Computed values

Hf3C2O (C2/m) by r²SCAN+rVV10 => width of the hyperbolic range of photon energy 0.00 eV, chroma C* 28, lightness L* 74, redness a* 6, yellowness b* 27, least plasma energy over polarisations 3.95 eV
xanthiosite (nickel(II) arsenate), gap: own, wavelength: 589, thickness: 50 by r²SCAN+U with independent particles and r²SCAN+U's gap, where absorption reaches 1 per μm (remark: 0.67 eV above the gap) => photon energy at which absorption reaches 1 per μm 3.90 eV
cubic double perovskite Ba2YIrO6 by DFT (LDA) => reflectance at 58.4 nm by TDDFT 17.3 %, reflectance at 30.4 nm by TDDFT 1.7 %, depth of absorption at 58.4 nm by TDDFT 4.7 nm, depth of absorption at 30.4 nm by TDDFT 18.3 nm
Bi2In2Se5(0001) (P-3m1) by r²SCAN+rVV10 => surface energy 0.14 J/m2
NaMnCl4 (P2/c) by r²SCAN+rVV10 => shear modulus 11 GPa, Young's modulus 30 GPa
Ga4Al2O9 (C2/m) by DFT (r2SCAN) => net moment 0.00 μB/atom
K2MgSnTe4 (I-42m) by derived from AMSET without the carriers' screening of phonons (r²SCAN's bands fitted to HSE06's, with spin-orbit coupling), and from the phonons' Boltzmann equation (r²SCAN+rVV10) => peak figure of merit with holes at 600 K for the lattice scaled from 300 K 0.653
BeIn2Te4 (I-4) by r²SCAN+rVV10 => shear modulus 20 GPa, Young's modulus 50 GPa
barium digermanide (Pnma) by hybrid DFT (HSE06) => calculated band gap 0.93 eV; vs expt.: band gap = 1.0 eV (orthorhombic)
Ca2AsCl(0001) (R-3m) by r²SCAN+rVV10 => ionization energy 4.19 eV
Li7V5O12 (C2/m) by r²SCAN+U => volume 8.7 Å³/atom
α-Sr2VO4 by r²SCAN, with independent particles => film's extinction coefficient k at 365 nm 0.48, film's refractive index n at 365 nm 2.52
HgNb6Te8 (P-3) by r²SCAN+rVV10 => mean ε2 of the transitions between bands from 800 to 2500 nm 9.4, mean absorption of a small sphere in water from 700 to 1350 nm 2.7 μm² per μm³, mean absorption of a small sphere in water from 400 to 700 nm 10.2 μm² per μm³
ZnBe3Se4 (I-42m) by DFT (r2SCAN) => density 4.59 g/cm³, energy above competing phases 15 meV/atom, cohesive energy 3.77 eV/atom
OsSb4 (C2/m) by DFT (r2SCAN) => lattice thermal conductivity in its best direction at 300 K by the Boltzmann equation in r2SCAN 19.05 W/(m K)
Mg2ZrO4 (C2/m) by DFT (r2SCAN) => share of the positive part of the expansion at 300 K that modes with a negative Grüneisen parameter cancel, by r2SCAN 1 %, mean linear thermal expansion at 300 K in the full quasi-harmonic approximation by r2SCAN 7.8 10⁻⁶/K, mismatch between 5 × 10⁻⁶/K and the mean linear thermal expansion from 300 to 1000 K by r2SCAN 4.29 10⁻⁶/K
BaB2S4 (Cc) by DFT (r2SCAN) => bulk modulus 32 GPa
Li2CuSb (F-43m) by r²SCAN's bands fitted to HSE06's (with spin-orbit coupling) => band gap of the bands used, in HSE06 with spin-orbit coupling 0.75 eV
SrGeSe2 (Pmc21) by AMSET without the carriers' screening of phonons (r²SCAN's bands fitted to HSE06's, with spin-orbit coupling) => share of polar phonons in the pure crystal's scattering of electrons at 300 K 97 %, ratio of the best axis's peak power factor with electrons at 300 K by AMSET to the worst axis's at that doping 2.7, peak power factor with electrons at 300 K by AMSET along the best axis 4.7 μW/(cm K²), conductivity with 10¹⁹ electrons per cm³ at 300 K by AMSET 85 S/cm, mobility with 10¹⁹ electrons per cm³ at 300 K by AMSET 53 cm²/(V s)
AgZnInTe3 (Cm) by DFT (r2SCAN) => lattice thermal conductivity in its best direction at 300 K by the Boltzmann equation in r2SCAN 2.86 W/(m K)
cation-ordered orthorhombic zinc titanium nitride by G0W0 from r²SCAN => complexity factor of the holes by G0W0 6.2, hole mass by G0W0, in the lightest direction 0.73 mₑ, hole mass by G0W0, in the heaviest direction 8.41 mₑ, assured complexity factor of the holes by G0W0 6.2, assured density-of-states mass of the holes by G0W0 5.68 mₑ
RbSmSe4 (P4/nbm) by the Bethe-Salpeter equation (on r²SCAN's bands) => binding energy of the lowest singlet exciton by the Bethe-Salpeter equation 0.206 eV, separation of the lowest singlet from the first that isn't dark 11 meV
barium nickelate (Pm-3m) by DFT (r2SCAN) => net moment 0.29 μB/atom
Hf3C2N (Immm) by DFT (r2SCAN) => resistivity at 300 K of a square wire 8 nm wide in r2SCAN 18.5 μΩ cm
calcium scandate (Pnma) by Boltzmann equation in r²SCAN => share of the lattice thermal conductivity that is tunnelling between modes at 300 K by the Boltzmann equation in r2SCAN 9.73 %, ratio of the best direction's lattice thermal conductivity to the worst's at 300 K by the Boltzmann equation in r2SCAN 2.41, lattice thermal conductivity in its worst direction at 300 K by the Boltzmann equation in r2SCAN 4.74 W/(m K), mean width of the phonons, as a share of their frequency, in r2SCAN at 300 K 1.8 %, mean lattice thermal conductivity at 300 K by the Boltzmann equation in r2SCAN 7.01 W/(m K)
Y2NS (R-3m) by Boltzmann equation in the hybrid HSE06 (remark: without scattering by electrons; metallic, and in good metals electrons carry most of the heat; the lattice part leaves out scattering by electrons, so may be too high) => ratio of the best direction's lattice thermal conductivity to the worst's at 300 K by the Boltzmann equation in HSE06 1.00, lattice thermal conductivity in HSE06 at 300 K in the worst direction 17.4 W/(m K), mean lattice thermal conductivity at 300 K by the Boltzmann equation in HSE06 17.49 W/(m K)
Nd2GeBr2 (P-3m1) by hybrid DFT (HSE06) (remark: 4f levels left out) => calculated least direct gap 0.73 eV
PrNi2Bi2 (P4/nmm) by r²SCAN+rVV10 (remark: 4f levels left out) => calculated band gap 0.00 eV
Mg4Te3Se (Pmm2) by r²SCAN+rVV10 => lattice thermal conductivity in its best direction at 300 K by the Boltzmann equation in r2SCAN 10.99 W/(m K)
MgRu2P(130) (Cmcm) by DFT (r2SCAN) => work function 4.58 eV
LiV3O6 (R3) by HSE06, on the structure from r²SCAN+U, of the electrons alone, at long wavelengths => birefringence 0.300, refractive index 2.433
YAlCO (R-3m) by hybrid DFT (HSE06) => calculated band gap 1.27 eV